| compound | symmetry | case | functional | remark | surface energy γ [J/m2] |
|---|---|---|---|---|---|
| Ni₃W(0001) slab | No. 194 | film thickness 8.4 Å | MEAM (force field) | - | 1.79 |
| Cu₃Ni(001) slab | No. 59 | film thickness 8.6 Å | r2SCAN+rVV10 | - | 2.05 |
| Zr₆N₂O(001) slab | No. 58 | film thickness 4.9 Å | PBEsol | - | 2.29 |
| Sr4CaO5 | I4/m | (110) surface, 16.9 Å film | r2SCAN | - | 1.01 |
| In₃AsS₂(100) slab | No. 71 | film thickness 7.9 Å | PBEsol | - | 0.47 |
| AlSc₃N₄(001) slab | No. 59 | film thickness 12.3 Å | vdW-DF-C09 | doubtful: it includes the strain energy of another functional's geometry | 3.17 |
| Cu₂CeLiP₂(112̄0) slab | No. 164 | film thickness 5.9 Å | PBEsol | - | 1.35 |
| rock-salt plutonium monoantimonide(001) slab | - | film thickness 9.2 Å | SevenNet-l3i5 (machine-learned potential) | - | 0.38 |